Formula, System, Method, Remark, Segregation energy from the same sort of site in bulk Al3Sc (negative if bound) at the most stable site [eV]
L1₂ Al3Sc Σ3 (112)[1-10] symmetric tilt grain boundary with Cl replacing Al, 0.61 solute atoms per nm², DFT-r2SCAN, not checked against measurements, -1.52